Computed values

La3C14 (space group #12)
functional: DFT (r2SCAN)
formation enthalpy: -0.19 eV/atom